Ta5Si3 (space group Fmmm, #69), Pb(Ta) (11-fold site), substitution level 1/20
functional: rVV10
remark: doubtful: it includes the strain energy of another functional's geometry
substitution energy: 4.59 eV